Calculated properties

r²SCAN run on amorphous indium-zinc oxide (1:5 In:Zn), O atom (bonded to 1 In and 3 Zn; 3.39 Å from the defect) at interstitial H (charge -1; as H on metal; nearest metals Zn at 1.7 Å, Zn at 1.7 Å, Zn at 2.6 Å, In at 2.6 Å and In at 3.3 Å) (remark: not checked against measurements; a learned potential made the glass; usually not the lowest form at this charge; without the cell's charged background, about 0.2 eV higher per unit of positive charge; with the core hole its sign may differ) finished: initial-state O 1s binding-energy shift (relative to its element's mean in the defect-free film) = 0.55 eV, initial-state O 1s binding-energy shift (relative to the same atom without the defect) = 0.19 eV
r2SCAN+rVV10 run on a-ZrSiO4, reaction Si-O + NH3 → Si-NH2 + H-O of one molecule with one Si-O bond, at one 1.67 Å bond of the attacked SiO4 unit, selected for low transition-state energy, the leaving O bound to 1 Si and 2 Zr at 98° and 105° from the bond (remark: barely checked against measurements; a learned potential made the glass; other bonds change too; probably about 0.2 eV too low, to judge by coupled cluster on molecules; the search is unsure in glasses with a metal; a higher saddle may lie on the way) finished: transition-state energy (relative to the free gas and the empty glass) = 0.04 eV
harmonic transition-state theory on r2SCAN+rVV10//rev-vdW-DF2 run on the reaction SiH2Cl2* → SiHCl2* + H* on Ni/Si-terminated NiSi(111) precovered with 2.6 PF3 per nm², 1.16 nm² cell (remark: the same calculation in rev-vdW-DF2 missed its lab check on clean surfaces' barriers; the barrier may be too high, as the path starts above the reactants' lowest state; the layer rearranges into a higher form than its reference, and a lower one may exist) finished: log10 of the forward rate constant in s⁻¹ (200 °C) = 5.9, log10 of the forward rate constant in s⁻¹ (300 °C) = 7.0, log10 of the forward rate constant in s⁻¹ (400 °C) = 7.7, log10 of the backward rate constant in s⁻¹ (300 °C, per site at unit coverages) = -5.7, log10 of the reaction probability per collision from the gas (300 °C, if the layer doesn't block it) = -5.8
one-shot HSE06 on r2SCAN+rVV10 orbitals and geometries run on M-phase (P21/c) HfO2 (-111) film with 6 layers of metal ions and vacuum on both sides, with 2 H2O taken up on each face, doped with 1 Al for Hf and 1 interstitial H per 44 Å² cell, dopants in the second cation layer (remark: not checked against measurements; sensitive to the arrangement of H; the k-mesh can miss a band edge) finished: ionisation energy (face near the dopants) = 7.15 eV, ionisation energy (far face) = 7.28 eV, electron affinity (face near the dopants) = 1.33 eV, electron affinity (far face) = 1.46 eV, calculated band gap (counting any surface states) = 5.82 eV